Calculated properties

## LaIrGaSi in Cmcm
HSE06 hybrid DFT results
bulk modulus K: 112 GPa

## TlAlF$_6$ (thallium aluminum fluoride) in R$\bar{3}$, no. 148
r2SCAN meta-GGA results
bulk modulus K: 35 GPa

## MgSc$_2$Te$_4$ (magnesium scandium telluride) in R$\bar{3}$m, no. 166
PET-MAD-S 1.6+D3(BJ) (machine-learned potential) results
bulk modulus K: 32 GPa

## SiO$_2$ in P$\bar{3}$m1, no. 164
optB88-vdW results
bulk modulus K: 104 GPa
experiment: SiO2 (amorphous, fused silica): bulk modulus = 37 GPa (approximate value)